First-principles data

Co2Fe2Mn3 (space group R3m), +0.5% biaxial strain parallel to (0001) by SevenNet-0 (machine-learned potential) -> E_strained − E_unstrained 0.737 meV per atom, avg. in-plane stress (+ = tension) 2.171 GPa
AlCo5 (space group P-62m) by DFT-LDA -> formation energy from the elements -0.15 eV atom⁻¹
Pt3Pd3Ta2 (space group Pmmm) by GGA-PBEsol -> lowest q = 0 optical phonon frequency ν_opt (minus sign if imaginary) 88.50 1/cm
Cu2AlGaO4 (space group R-3m) by GAM -> elastic constant C33 433.1 GPa, elastic constant C44 30.28 GPa, Poisson's ratio from the Hill-averaged bulk and shear moduli 0.310, speed of sound (longitudinal, polycrystalline) 6.524 km/s, S-wave velocity of the polycrystalline material 3.426 km/s, Θ_D (elastic) 510.2 K
FeCoMn4 (space group P21/m), on the lattice of FeCoNi4 by HSE -> computed bandgap energy 0.00 eV
Pt2PuSi2 (space group P4/nmm), +1.5% biaxial strain parallel to (001), zero out-of-plane strain by vdW-DF2 (remark: not the ground state) -> DOS near E_F (about ±0.2 eV) 1.539 states/eV per atom, spin polarization near E_F 69.38 %, maximum local spin moment 5.105 μ_B
Cu5Ag2 (space group R-3m) by r²SCAN -> formation energy from the elements 0.11 eV atom⁻¹
Pd6ReMg (space group I4mm) by r²SCAN -> computed bandgap energy 0.00 eV